trigonal Pb5MgSe3Te3 [P3m1, trigonal], in the Pb5CdSe3Te3 lattice by HSE06 => calculated VBM–CBM gap 0.92 eV